First-principles data

- V_O defect in the vicinity of the interface between a-Al2O3 and the (11-20) surface of ZnO, d = 2.3 Å from interface 1 into ZnO, NN: 4 Zn: DFT-r2SCAN (remark: one site in one model; one charge is only metastable; the same calculation in HSE06 missed its lab check) thermodynamic charge-state transition energy (+2/+1) from the valence band top of ZnO 1.48 eV